Computed values

Ir$_9$Fe$_2$Cr (P-3m1)
functional: PBEsol+SOC
remark: doubtful: it includes the strain energy of another functional's geometry
energy relative to the composition-weighted average of FeIr$_3$ and CrIr$_3$ in their Pm-3m forms: -3.462 meV/atom